Simulation summary

tetragonal O6SnSr2Ti in P4/mmm, 6 GPa by rigid-ion Morse (force field) -> V/N 12.3 Å^3/atom
half-Heusler ScNiSb in F-43m by r²SCAN -> bulk modulus 113 GPa
monoclinic AsIn2P in Cm, -2% uniaxial deformation along [100] by MACE-MPA-0 (machine-learned potential) -> V/N 27.9 Å^3/atom
orthorhombic Ge2Si in Imm2, 2 GPa by PBE -> V/N 22.1 Å^3/atom